First-principles data

- amorphous InGaZnO4 of low density (5.24 g/cm³), defect-free, quenched sample 6: LAK ΔSCF on r2SCAN geometries (remark: such values missed their lab check; a learned potential made the glass) change in the mean binding-energy difference O 1s less In 3d (relative to crystalline In2O3) 0.22 eV, change in the mean binding-energy difference O 1s less Ga 2p (relative to crystalline β-Ga2O3) -0.17 eV, change in the mean binding-energy difference O 1s less Zn 2p (relative to crystalline ZnO) -0.39 eV
- excess Mo atom in non-crystalline Ta50Si20N30, relaxed from the largest voids, mean over sites: r2SCAN meta-GGA (remark: not checked against measurements; a learned potential made the glass; the glass settled further at some sites) solution energy (against bulk Mo) 0.17 eV